{"formula": "hydroxylated α-Al₂O₃(0001) with 15.3 bridging OH/nm², after adsorption of 1.5 HF/nm²", "case": "surface area of 1.37 nm² per cell", "xc": "rev-vdW-DF2//r2SCAN+rVV10", "remark": "a rebuilt layer, which a real surface needn't reach", "shift of the vacuum level from the unmodified surface (against the potential deep in the slab) [eV]": 0.32}
{"formula": "reorganized amorphous InGaZnO₄ surface with OH termination after HF adsorption to a coverage of 0.9 nm⁻²", "case": "surface area of 1.16 nm² per cell", "xc": "RPBE//r2SCAN+rVV10", "remark": "one patch of a glass that a learned potential made", "shift of the vacuum level from the unmodified surface (against the potential deep in the slab) [eV]": 0.12}
{"formula": "hydroxylated bixbyite In2O3(111), with 3.4 bridging OH per nm², after adsorbing 4.5 HCl per nm²", "case": "1.78 nm² cell", "xc": "RPBE//r2SCAN+rVV10", "remark": "a rebuilt layer, which a real surface needn't reach", "shift of the vacuum level from the unmodified surface (against the potential deep in the slab) [eV]": 2.09}
{"formula": "AlN(10-10) (initially clean) + 6.5 HCl(ads) per nm²", "case": "surface area of 0.93 nm² per cell", "xc": "r2SCAN+rVV10", "shift of the vacuum level from the unmodified surface (against the potential deep in the slab) [eV]": 2.22}
{"formula": "hydroxyl-terminated anatase-phase TiO₂(001) carrying 4.7 singly coordinated OH groups per nm², after 4.7 OH groups per nm² were each replaced by one Cl", "case": "surface area of 1.28 nm² per cell", "xc": "HSE06//r2SCAN+rVV10", "shift of the vacuum level from the unmodified surface (against the potential deep in the slab) [eV]": 0.74}
{"formula": "initially clean w-ZnO(10-10) with 4.5 nm⁻² O exchanged for S", "case": "surface area of 1.34 nm² per cell", "xc": "HSE06//r2SCAN+rVV10", "shift of the vacuum level from the unmodified surface (against the potential deep in the slab) [eV]": 0.74}
{"formula": "otherwise clean (10-10) surface of β-Si₃N₄ at an adsorbed HF coverage of 3.0 nm⁻²", "case": "surface area of 1.32 nm² per cell", "xc": "rev-vdW-DF2//r2SCAN+rVV10", "remark": "a rebuilt layer, which a real surface needn't reach", "shift of the vacuum level from the unmodified surface (against the potential deep in the slab) [eV]": -0.27}
{"formula": "initially bare rutile SnO2(110), after replacing 7.0 O per nm² by 2 Cl each", "case": "1.29 nm² cell", "xc": "HSE06//r2SCAN+rVV10", "remark": "a rebuilt layer, which a real surface needn't reach; sensitive to the slab's thickness", "shift of the vacuum level from the unmodified surface (against the potential deep in the slab) [eV]": 0.66}
{"formula": "initially bare monoclinic ZrO₂ (-111) surface after exchanging 3.0 O nm⁻² for 2 Cl apiece", "case": "surface area of 1.33 nm² per cell", "xc": "HSE06//r2SCAN+rVV10", "shift of the vacuum level from the unmodified surface (against the potential deep in the slab) [eV]": 1.28}
{"formula": "rearranged bare monoclinic HfO₂(001) after replacement of 0.9 O/nm² with 2 F each", "case": "surface area of 1.05 nm² per cell", "xc": "RPBE//r2SCAN+rVV10", "remark": "a rebuilt layer, which a real surface needn't reach", "shift of the vacuum level from the unmodified surface (against the potential deep in the slab) [eV]": -0.07}
{"formula": "initially clean Ge(100)-p(2×2) with buckled dimers after adsorption of 1.6 N atoms per nm²", "case": "surface area of 1.28 nm² per cell", "xc": "HSE06//r2SCAN+rVV10", "remark": "a rebuilt layer, which a real surface needn't reach; r2SCAN+rVV10 missed its lab check on level shifts", "shift of the vacuum level from the unmodified surface (against the potential deep in the slab) [eV]": -0.04}
{"formula": "F-covered InP(110) at a coverage of 10.9 F atoms/nm², starting from the clean surface", "case": "surface area of 1.47 nm² per cell", "xc": "r2SCAN+rVV10", "remark": "a rebuilt layer, which a real surface needn't reach; this method missed its lab check on level shifts", "shift of the vacuum level from the unmodified surface (against the potential deep in the slab) [eV]": 0.76}
{"formula": "GaN(0001) surface precovered with 3/4 ML OH and 1/4 ML H₂O atop Ga, with 3.8 HF per nm² then adsorbed", "case": "surface area of 1.05 nm² per cell", "xc": "HSE06//r2SCAN+rVV10", "remark": "a rebuilt layer, which a real surface needn't reach; the polar slab has an unscreened field; the starting surface has a lower form", "shift of the vacuum level from the unmodified surface (against the potential deep in the slab) [eV]": 0.69}
{"formula": "Si(111) slab with H surface coverage of 11.7 atoms per square nanometre, built from the bare (2×2) surface with adatoms and rest atoms", "case": "surface area of 1.53 nm² per cell", "xc": "RPBE//r2SCAN+rVV10", "remark": "a rebuilt layer, which a real surface needn't reach; r2SCAN+rVV10 missed its lab check on level shifts", "shift of the vacuum level from the unmodified surface (against the potential deep in the slab) [eV]": -0.17}
{"formula": "fluorinated MgO(111), with 13.1 bridging F per nm², after replacing 1.1 O per nm² by 2 F each", "case": "0.92 nm² cell", "xc": "RPBE//r2SCAN+rVV10", "remark": "a rebuilt layer, which a real surface needn't reach", "shift of the vacuum level from the unmodified surface (against the potential deep in the slab) [eV]": 1.20}
{"formula": "(100)-(2×1) Si₀.₅Ge₀.₅ with a single H on each dimer atom, after trading 1.6 H per nm² for Cl", "case": "surface area of 1.23 nm² per cell", "xc": "r2SCAN+rVV10", "remark": "one random arrangement of the alloy; this method missed its lab check on level shifts", "shift of the vacuum level from the unmodified surface (against the potential deep in the slab) [eV]": 0.36}
{"formula": "silanol-terminated alpha-quartz SiO₂ (0001) surface (9.7 geminal OH/nm²) after a HCl uptake of 4.2 molecules/nm²", "case": "surface area of 1.44 nm² per cell", "xc": "RPBE//r2SCAN+rVV10", "shift of the vacuum level from the unmodified surface (against the potential deep in the slab) [eV]": 0.81}
{"formula": "HF-treated MoO₃(010) (alpha phase, bare before treatment, 0.8 molecules adsorbed per nm²)", "case": "surface area of 1.29 nm² per cell", "xc": "r2SCAN+rVV10", "remark": "the slab may be too thin", "shift of the vacuum level from the unmodified surface (against the potential deep in the slab) [eV]": -0.02}
{"formula": "monolayer MoS₂ with 11.5 F per nm² adsorbed", "case": "surface area of 1.40 nm² per cell", "xc": "RPBE//r2SCAN+rVV10", "remark": "a rebuilt layer, which a real surface needn't reach; its electronic state is in doubt", "shift of the vacuum level from the unmodified surface (against the potential deep in the slab) [eV]": 0.47}
{"formula": "a rearranged form of bare β-Ga2O3(010), after adsorbing 15.3 HCl per nm²", "case": "1.37 nm² cell", "xc": "HSE06//r2SCAN+rVV10", "remark": "a rebuilt layer, which a real surface needn't reach", "shift of the vacuum level from the unmodified surface (against the potential deep in the slab) [eV]": -0.41}